Simulation summary

Crystal & Symmetry & System & Method & Remark & Result \\
\hline
monoclinic Ga$_2$O$_3$ & - & missing Ga atom, 4-fold O-coordinated Ga site, mean distance 1.84 Å, total magnetic moment 3 μB for q = +2 and 2 μB for q = +1 & HISS & the same atoms are lower as another defect; the spin is unsure & configuration-coordinate difference ΔQ between the q = +2 and q = +1 equilibrium geometries 3.07 amu^½ Å; ΔR$_{max}$ between charge states +2 and +1 0.27 Å \\
4H-SiC & P63mc & Ta on Si's site, on the quasi-cubic site of Si, net spin 0 μB at charge +1 and 1 μB at charge 0 & r²SCAN & - & configuration-coordinate difference ΔQ between the q = +1 and q = 0 equilibrium geometries 1.60 amu^½ Å; ΔR$_{max}$ between charge states +1 and 0 0.11 Å \\
InGaZnO4 & P2/m & Li on Zn's site, with its cations ordered, net spin 1 μB at charge 0 and 0 μB at charge -1 & DD-r²SCAN & - & configuration-coordinate difference ΔQ between the q = 0 and q = -1 equilibrium geometries 4.27 amu^½ Å; ΔR$_{max}$ between charge states 0 and -1 0.33 Å \\
HfO$_2$ & Pca2$_1$, #29 & Y on the Hf site, net spin moment: 2 μB for charge +1, 1 μB for charge 0 & HISS & the same atoms are lower as another defect & configuration-coordinate difference ΔQ between the q = +1 and q = 0 equilibrium geometries 3.36 amu^½ Å; ΔR$_{max}$ between charge states +1 and 0 0.16 Å \\
diamond cubic Si & - & substitutional Cl, net spin moment: 0 μB for charge +1, 1 μB for charge 0 & HISS & the spin is unsure; may be a broken-symmetry spin state & configuration-coordinate difference ΔQ between the q = +1 and q = 0 equilibrium geometries 3.48 amu^½ Å; ΔR$_{max}$ between charge states +1 and 0 0.49 Å \\
O vacancy near the interface in HfO$_2$/SiO$_2$/Si(001) & - & lower Si(001) face, interface 4 with a-SiO$_2$, site 1.3 Å into the SiO$_2$, bonded to 2 Si & HSE & one site in one model; one charge is only metastable; this method missed its lab check; includes rebonding & configuration-coordinate difference ΔQ between the +2 and 0 charge states 10.9 amu^½ Å \\
β-Si$_3$N$_4$ & P6$_3$/m, #176 & interstitial Ir atom, net spin moment: 1 μB for charge 0, 0 μB for charge -1 & HSE & - & configuration-coordinate difference ΔQ between the q = 0 and q = -1 equilibrium geometries 5.84 amu^½ Å; ΔR$_{max}$ between charge states 0 and -1 0.37 Å \\
α-quartz SiO2 & P3221 & As on O's site, net spin 0 μB at charge +3 and 1 μB at charge +2 & DD-r²SCAN & it has rearranged away from the named sites; an unsure charge correction; a lower state was found & configuration-coordinate difference ΔQ between the q = +3 and q = +2 equilibrium geometries 6.51 amu^½ Å; ΔR$_{max}$ between charge states +3 and +2 0.61 Å \\
C & Fd-3m & Ga on C's site, net spin 1 μB at charge 0 and 0 μB at charge -1 & DD-r²SCAN & - & configuration-coordinate difference ΔQ between the q = 0 and q = -1 equilibrium geometries 0.52 amu^½ Å; ΔR$_{max}$ between charge states 0 and -1 0.05 Å \\
alpha-Al$_2$O$_3$ & - & Pd on the Al site, net spin moment: 1 μB for charge 0, 2 μB for charge -1 & HISS & - & configuration-coordinate difference ΔQ between the q = 0 and q = -1 equilibrium geometries 1.69 amu^½ Å; ΔR$_{max}$ between charge states 0 and -1 0.14 Å \\
hexagonal La$_2$O$_3$ & P$\bar{3}$m1, #164 & missing La atom, M$_{tot}$ = 1 μ_B at q = 0, M$_{tot}$ = 0 μ_B at q = -1, metastable state at q = 0 & DD-r²SCAN & the same atoms are lower as another defect & configuration-coordinate difference ΔQ between the q = 0 and q = -1 equilibrium geometries 3.78 amu^½ Å; ΔR$_{max}$ between charge states 0 and -1 0.28 Å \\
monoclinic ZrO$_2$ & P2$_1$/c, #14 & Te on the O site, 3-fold Zr-coordinated O site, mean distance 2.09 Å, total magnetic moment 1 μB for q = +1 and 0 μB for q = 0 & DD-r²SCAN & it has rearranged away from the named sites; one charge is never the lowest (negative U) & configuration-coordinate difference ΔQ between the q = +1 and q = 0 equilibrium geometries 3.55 amu^½ Å; ΔR$_{max}$ between charge states +1 and 0 0.22 Å \\